Calculated properties

phosphosilicate glass with one P to eight Si (modelled as Si32P4O74), reaction P=O + H2O → P(OH)-OH of one molecule with one P=O bond, at one 1.45 Å bond picked for a low transition state and for a low product, with the attacked P bonded to 4 O, and the double bond's O to 1 P, with the molecule beside it, before it reacts by r2SCAN+rVV10 (remark: the glass is a bond-switching model) -> distance from the attacked P to the double bond's O 1.45 Å, distance from the attacked P to the molecule's O 2.74 Å, distance from the molecule's O to the transferred H 0.97 Å, distance from the double bond's O to the transferred H 2.19 Å
BPSG with an atomic ratio B:P:Si = 3:2:14 (modeled as Si₂₈B₆P₄O₇₅), reaction P=O + NH3 → P(NH2)-OH of one molecule with one P=O bond, at one 1.45 Å bond picked as typical, with the attacked P bonded to O at 1.45, O at 1.57, O at 1.57 and O at 1.60 Å, and the double bond's O to 1 P, with the molecule beside it, before it reacts by r2SCAN+rVV10 (remark: the glass is a bond-switching model; other bonds change too) -> distance from the attacked P to the double bond's O 1.45 Å, distance from the attacked P to the molecule's N 3.66 Å, distance from the molecule's N to the transferred H 1.02 Å, distance from the double bond's O to the transferred H 3.59 Å